Calculated properties

orthorhombic ZnBe₂F₆ (space group C222), +2.4% biaxial strain in the (001) plane by HSE06@PBE → calculated smallest direct gap 8.432 eV
Sb (space group R-3m), started as P21/m by MS2 (remark: doubtful) → density of states within about 0.4 eV of the Fermi level 0.462 states/eV per atom
trigonal TiZr₂O₆ (space group P3̄m1) by rigid-ion Morse (force field) → volume 10.7 Å³ per atom
monoclinic Co₄B₃ (space group C2/c), -3% uniaxial strain along [010] by GGA-PBEsol → lattice constant a 6.314 Å, lattice constant b 4.699 Å, lattice constant c 7.658 Å, density 8.012 g/cm³, mean distance to the nearest neighbour 1.943 Å, shortest distance from B to its first shell of neighbours 1.857 Å